DFT results

- YScN2 (space group P-3m1), C atom occupying a N lattice site (next to 6 Y), 1 in 24: LDA (remark: doubtful: the run may have ended in a false, metastable or unconverged electronic or spin state) net spin magnetic moment per cell 0.001 μB, maximum site-projected spin moment 0.000 μB
- HfNbMo2N4 (space group P3m1), neutral antisite Nb on the Hf sublattice, 32-atom cell, from the pure elements: PET-OMat-S (machine-learned potential) E_form 1.24 eV
- TiMoSi (space group Pnma): HSE06 electronic density of states near the Fermi level (within about 0.4 eV) 0.361 states/eV per atom
- (100)-oriented AuAg2 surface (space group Immm), 8.5 Å film: MS0 (remark: doubtful: it includes the strain energy of another functional's geometry) surface energy γ 1.09 J/m^2
- BaHOBr (space group Pnma), (010) surface, 10.8 Å film: SevenNet-l3i5 (machine-learned potential) surface energy γ 0.26 J/m^2
- Sb2Se2Te (space group R3m), Re substituting for Sb (next to 6 Se), 7.14% Re: r2SCAN net spin magnetic moment per cell 2 μB, maximum site-projected spin moment 1.283 μB
- Pb2CoTeO6 (space group C2/m), neutral Pb-site vacancy, 30-atom cell: r²SCAN+rVV10 theoretical occupied-unoccupied gap 0.205 eV
- MoOCl4 (molybdenum oxytetrachloride) (space group I4): HSE06 theoretical VBM–CBM gap 2.23 eV
- NaBa4CuC2O10 (space group I-42m), neutral C-site vacancy, 36-atom cell, from the pure elements: MACE-MPA-0 (machine-learned potential) E_form 6.76 eV
- Ni4Al (space group C2/m): BLYP electronic density of states near the Fermi level (within about 0.4 eV) 1.279 states/eV per atom
- (110)-oriented CsCl-type YAl surface, 5.0 Å film: HSE06 electronic density of states near the Fermi level (within about 0.2 eV) 0.448 states/eV per atom
- (110)-oriented ZrCu2Zn surface (space group Fm-3m), 4.3 Å film: WC theoretical VBM–CBM gap 0.00 eV
- YRh2Zn2 (space group P4/mbm), (100) surface, 18.0 Å film: HSE06 electronic density of states near the Fermi level (within about 0.2 eV) 0.285 states/eV per atom
- Ti3MoCu2 (space group P4/mmm): PBEsol heat of formation -0.11 eV/atom
- TiAuAl2 (space group P4/mmm), Zr atom occupying a Ti lattice site, 12.5% Zr: r2SCAN electronic density of states near the Fermi level (within about 0.4 eV) 0.436 states/eV per atom
- (11-20)-oriented IrCo3 surface (space group P-6m2), 6.4 Å film: HSE06 work function Φ 4.49 eV